Simulation summary

The (010) surface of LiInSe2 (Pna21) (17.1 Å film) was studied in PBE, where its mean distance to the nearest neighbour equals 2.561 Å, its distance between the film's outermost nuclei equals 15.45 Å and its shortest distance between two atoms equals 2.467 Å.

Within PBE, a neutral As-on-P antisite in In4PAs3 (P3m1) (32-atom cell, from the pure elements) is found to have a defect formation energy of -0.05 eV.

a (110)-oriented chalcopyrite AgAlSe2 surface (4.3 Å film) was studied in PBEsol, where its ionization potential equals 6.18 eV.

Within SevenNet-l3i5 (machine-learned potential), Sb2AsPO10 (C2) is found to have a shear modulus (Hill average) of 42.38 GPa, a Young's modulus (Hill average) of 108.1 GPa, a highest zone-centre vibration of the computed cell of 973.6 cm⁻¹, an energy of mixing from SbPO5 and SbAsO5 in the C2/c structure of 7.784 meV/atom, a Poisson's ratio (Hill average) of 0.276 and a longitudinal speed of sound in a polycrystal of 5.521 km/s.

Within PBE+D3(BJ), an isolated sheet of MoSSe (No. 164) (1 layer) (remark: doubtful) is found to have an ionization potential of 5.97 eV.

Within PBE, a (110)-oriented TiNbRu2 surface (No. 123) (4.3 Å film) is found to have a work function of 4.41 eV.

Within r2SCAN, CoAgAs4 (No. 166) is found to have a density of states within about 0.4 eV of the Fermi level of 0.448 states/eV per atom.

Within PBE, a V_N^{0} center (next to 3 Ti and 3 Zr) in HfZrTiN3 (No. 156) (24-atom cell) is found to have a mean outward shift of the defect site's first shell of neighbours of 0.067 Å and a largest shift of a host atom of 0.100 Å.

HfZrTiSe6 (No. 149) was studied in PBE+D3(BJ), where its volume equals 23.0 Å³ per atom.

Bi2SbAsSe3Te3 (No. 6) was studied in PET-OMAD-S+D3(BJ) (machine-learned potential), where its energy of formation equals -0.20 eV per atom.

Within PBE, Ba2AlSb (Amm2) is found to have a lattice constant a of 4.573 Å, a lattice constant b of 5.246 Å and a lattice constant c of 12.64 Å.

Within PBEsol, a (010)-oriented FeB-type TiSi surface (No. 62) (11.0 Å film) (remark: doubtful: it includes the strain energy of another functional's geometry) is found to have a surface energy of 2.17 J/m².

Within PBEsol, a (11-20)-oriented AuInTe2 surface (No. 156) (6.8 Å film) is found to have an electron affinity of 4.45 eV.

The (110) surface of rock-salt TiN (Fm-3m) (5.9 Å film) was studied in PBEsol, where its mean distance to the nearest neighbour equals 1.997 Å, its distance between the film's outermost nuclei equals 4.400 Å and its shortest distance between two atoms equals 1.960 Å.

Within MACE-MPA-0 (machine-learned potential), a neutral Cu interstitial in rock-salt MgS (Fm-3m) (32-atom cell, Mg-rich) is found to have a defect formation energy of 2.24 eV.

a (110)-oriented ordered MnGa0.5Al0.5 surface (No. 47) (10.9 Å film) was studied in PW91, where its largest spin moment on one atom equals 3.111 μB.

Within PET-MAD-S 1.6 (machine-learned potential), a W_Zr center in C15 ZrMo2 (No. 227) (1 in 8) is found to have a substitution energy of 1.45 eV.

Within PET-OMAD-S (machine-learned potential), MgSnN2 (No. 156) is found to have an energy of formation of -0.35 eV per atom.

A Ti_Nb^{0} center in TiNbC2 (No. 166) (28-atom cell, from the pure elements) was studied in PBE, where its defect formation energy equals -0.51 eV.

Within SevenNet-0 (machine-learned potential), a (10-10)-oriented TiC surface (No. 194) (6.2 Å film) is found to have a surface energy of 2.06 J/m². In experiments on TiC (Fm-3m), the mean surface energy is 1.19 J/m² (polycrystal).

ordered AlP0.5As0.5 (No. 160) was studied in AM05, where its mean electronic relative permittivity equals 8.780, its long-wavelength refractive index (mean over directions) equals 2.963 and its birefringence (extraordinary less ordinary index) equals 0.000.

A (100)-oriented film of WP (about 8 Å thick) was studied in rSCAN, where its calculated band gap equals 0.00 eV.

CoNiBr4 (C2/m) was studied in rev-vdW-DF2, where its net moment equals 0.82 μB per atom.

Within PBEsol, a (100)-oriented Ga5P2As2Sb surface (No. 44) (4.0 Å film) is found to have an ionization potential of 4.66 eV.